Calculated properties

## 4H-SiC, Ir on the Si site, at the h site of Si, total magnetic moment 1 μ_B for q = 0 and 2 μ_B for q = -1
DD-r2SCAN + one-dimensional multiphonon theory with HSE06 coupling results
remark: from an extrapolated curve; such values missed their lab check badly, and real capture can be far faster
direct multiphonon capture cross-section at 300 K (electron capture at charge 0): 8.1e-18 cm²

## gaseous InMe(OSiMe3)⁻, singlet, anion of: methyl(trimethylsiloxo)indium
ωB97X-D3(BJ) results
Hirshfeld charge on the In atom: -0.01 e
Hirshfeld charge on the methyl ligand: -0.39 e
Hirshfeld charge on the trimethylsiloxo ligand: -0.60 e

## ionizing electron collision that splits a free PtS molecule to give S + Pt⁺ + 2e
CCSD(T)//ωB97X-D3(BJ) results
remark: not checked against measurements; a large triples correction; includes a large, rough spin-orbit shift
thermochemical threshold energy at 0 K: 12.86 eV

## TaC in Fm-3m, diffusion of interstitial Ge
r2SCAN results
remark: not checked against measurements
migration barrier (in all three dimensions): 3.45 eV
solution energy at the highest saddle (against bulk Ge): 12.69 eV
energy of the true interstitial above the lowest form, where it takes a host atom's site: 1.22 eV
migration barrier as a true interstitial, never resting on a host atom's site: 2.23 eV

## amorphous SiO2 with 4.1 OH per nm², MoO2Cl2 adsorbed on a full inhibitor layer of methanesulfonic acid (bound by MeSO3H + OH* → CH3SO3* + H2O; 3.4 per nm²), less one molecule per cell,, 1.45 nm² cell, gas at 10 Pa
transition-state theory on r2SCAN+rVV10 results
remark: not checked against measurements; one patch of a glass that a learned potential made; the slab has a lower form; with estimated vibrations
log10 of the equilibrium fractional coverage by the intact molecule, ignoring reactions (400 °C): -8.0

## gas-phase dissociative electron attachment e⁻ + AlMe2(O2CH) → AlMe2⁻ + O2CH
PBE0-D3(BJ)//ωB97X-D3(BJ) results
remark: not checked against measurements
thermochemical threshold energy at 0 K: 4.97 eV

## wurtzite ZnO doped with Hf (4.17% of cation sites), charge-compensated by cation vacancies (4.17% of cation sites), cell and ions relaxed to zero stress, single Zn44Hf2O48 SQS cell
r2SCAN results
remark: not checked against measurements
lattice constant a: 3.257 Å
lattice constant c: 5.157 Å

## MoH2(EtCp)2 adsorbed on Mo(110)
r2SCAN+rVV10//rev-vdW-DF2 results
remark: the same calculation in rev-vdW-DF2 missed its lab check on binding energies
harmonic free energy of adsorption at 10 Pa (200 °C): -3.97 eV
harmonic free energy of adsorption at 10 Pa (300 °C): -3.68 eV
harmonic free energy of adsorption at 10 Pa (400 °C): -3.39 eV

## single ruthenium adatom on Co(0001) whose surface layer is a quarter Ni
RPBE results
remark: the same calculation in r2SCAN+rVV10 missed its lab check on metal adatoms; the added element's arrangement is assumed
adsorption energy from the free atom (negative if bound): -4.124 eV

## the gas-phase dissociative electron attachment e⁻ + InCl3(NH3) → InCl3⁻ + NH3
ωB97M-V//ωB97X-D3(BJ) results
remark: not checked against measurements
thermochemical threshold energy at 0 K: -1.19 eV

## aminated monoclinic HfO2(001), with 3.8 bridging NH2 and 3.8 bridging OH per nm², recoil ejection of NH2 from the surface, single trajectory, recoil energy 5.858 eV, whole NH2 group kicked along the outward surface normal, 2 N–Hf bonds to the surface, group's N atom 0.82 Å below the topmost atom, 1.06 nm² cell, 0 K
r2SCAN molecular dynamics results
magnetic moment within the NH2's atomic spheres (at 6.54 fs): 0.00 μB
magnetic moment within the NH2's atomic spheres (at 13.57 fs): 0.00 μB
magnetic moment within the NH2's atomic spheres (at 22.39 fs): 0.00 μB
magnetic moment within the NH2's atomic spheres (at 34.17 fs): 0.00 μB
magnetic moment within the NH2's atomic spheres (at 50.67 fs): 0.44 μB
magnetic moment within the NH2's atomic spheres (at 70.17 fs): 0.49 μB

## gaseous CuI⁺, doublet, cation of: copper monoiodide
ωB97X-D3(BJ) results
zero-point energy: 0.013 eV
harmonic wavenumber: 214 cm-1

## the reaction SiF2N(CH3)2* → N(CH3)2* + SiF2* on Si-terminated TaSi2(10-12)
harmonic transition-state theory on optB88-vdW//rev-vdW-DF2 results
remark: the same calculation in rev-vdW-DF2 missed its lab check on barriers
log10 of the forward rate constant in s⁻¹ (200 °C): 5.8
log10 of the forward rate constant in s⁻¹ (300 °C): 7.2
log10 of the forward rate constant in s⁻¹ (400 °C): 8.1
log10 of the backward rate constant in s⁻¹ (300 °C, per site at unit coverages): 11.1

## clean CoSi2(111) surface with Si–Co–Si trilayer termination, C atom (in CO; bonded to O, and to Co of the surface) of reacted Co(CO)3(NO) (split into C2CoNO3 (on Co and Si) and CO (on Co)), surface coverage 0.91 nm⁻²
RPBE ΔSCF on r2SCAN+rVV10 geometries results
remark: its lab check passed, but had no case like this; other products may be lower
core-level C 1s binding energy (from the Fermi level, calibrated to one measured line): 285.83 eV

## the gas-phase reaction Al(iPr-amd)I2 → Al(CH3)I2 + CH3CH(CH3)NC(CH3)NCHCH3, iPr-amd: N,N'-diisopropylacetamidinate
r2SCAN+rVV10//PBE0-D3(BJ) results
remark: the same calculation in ωB97M-V missed its lab check on main-group barriers; the saddle lies below the separated products; a bond opens before this saddle, over an unknown barrier
activation enthalpy at 298 K (one step): 247.3 kJ/mol

## the gas-phase reaction AlMe2(OiPr) + H2O → AlMe(OH)(OiPr) + CH4
r2SCAN-D4//PBE0-D3(BJ) results
remark: not checked against measurements; the reactants first form a complex; the barrier from the reactants' complex may be much higher
activation enthalpy at 298 K (one step, from separated reactants): -25.8 kJ/mol

## reaction Rh(hfac)(CO)2* + O* → Rh(CF3C(O)CC(CF3)O)(CO)2* + OH* on Rh(211), hfac: hexafluoroacetylacetonate
RPBE//rev-vdW-DF2 results
remark: this method puts whole depositions too far uphill
reaction energy (each species adsorbed separately): -0.43 eV

## single gold adatom on the hydrogen-terminated (111) surface of silicon (one hydrogen atom per top-layer atom)
r2SCAN+rVV10 results
remark: it has partly or wholly broken a bond of the surface
distance to the nearest H atom (at its lowest site): 1.61 Å
height above the clean surface's outermost atom (at its lowest site): 0.37 Å
magnitude of its Hirshfeld spin moment (at its lowest site): 0.21 μB

## amorphous Al2O3 with 7.2 OH per nm², reaction O-[C3H9Si]* + MoO2Cl2 → O-MoOCl2(O[C3H9Si])* at a full inhibitor layer of (dimethylamino)trimethylsilane (bound by SiMe3(NMe2) + H* → SiC3H9* + C2H7N; 2.7 per nm²), less one molecule per cell,, 1.11 nm² cell
rev-vdW-DF2//r2SCAN+rVV10 results
remark: not checked against measurements; one patch of a glass that a learned potential made; the slab has a lower form
reaction energy (from the separated reactants to the adsorbed products): -1.10 eV

## borophosphosilicate glass with three B and two P to 14 Si (modelled as Si28B6P4O75), reaction Si-O + H2O → Si-OH + H-O of one molecule with one Si-O bond, at one 1.62 Å bond picked for a low transition state, with the attacked Si bonded to 4 O, and the leaving O to 2 Si at an angle of 133° to the bond
rev-vdW-DF2 on r2SCAN+rVV10 geometries results
remark: barely checked against measurements; the glass is a bond-switching model; probably about 0.2 eV too low, to judge by coupled cluster on molecules
transition-state energy (relative to the free gas and the empty glass): 0.29 eV
activation barrier (from the molecule's lowest state beside the bond): 1.24 eV

## gaseous Rh(MeCp)(CO), name: carbonyl(methylcyclopentadienyl)rhodium
r2SCAN-D4//ωB97X-D3(BJ) results
remark: a ground state's spin is unsure
electronic energy of the triplet relative to the singlet: 0.02 eV

## F-transfer step from adsorbed SiF2CH3 to the Ir(111) surface, SiF2CH3* → SiFCH3* + F*
RPBE//rev-vdW-DF2 results
activation barrier from the adsorbed reactant: 1.55 eV

## HfSiO4 in I41/amd, B on the Si site, charge 0, spin 1/2, about Cs symmetry, nucleus: B with 4 O at 1.45 to 1.63 Å, part of the defect, 1.63 Å from the atom with the most spin
r2SCAN on HSE06 geometries results
quadrupole coupling eQVzz/h of ¹¹B: 1.61 MHz
net spin on the atom (in its Voronoi cell): -0.017 electrons

## gas-phase ligand-exchange reaction NbF5 + AlH3 → NbHF4 + AlH2F
ωB97M-V//ωB97X-D3(BJ) results
Eckart tunneling factor at the highest transition state (100 °C): 1
Eckart tunneling factor at the highest transition state (200 °C): 1
Eckart tunneling factor at the highest transition state (300 °C): 1
Eckart tunneling factor at the highest transition state (400 °C): 1